DFT results

crystal, system, method, remark, Si-H distance in the transition state (breaking bond) [Å], magnitude of the transition state's imaginary frequency (rigid slab) [cm-1], net Bader charge on the adsorbate in the transition state [e], zero-point correction to the forward barrier [eV]
the reaction SiH3Cl* → SiH2Cl* + H* on Si-terminated NiSi2(111) precovered with 7.8 CO per nm², 1.15 nm² cell, rev-vdW-DF2, the layer has a lower arrangement that the search missed; the surface itself rearranges; counts from the reactant's rearranged layer; the layer is metastable, 1.82, 697, -0.26, -0.09
elementary step Si2H6* → SiH3SiH2* + H* on O-covered Ru(10-15) with 8.9 preadsorbed O atoms per nm², supercell area of 1.35 nm², rev-vdW-DF2, "the search may have missed a lower arrangement of the layer; the barrier may be too low, as DFT didn't follow the whole path", 2.32, 232, 0.40, -0.03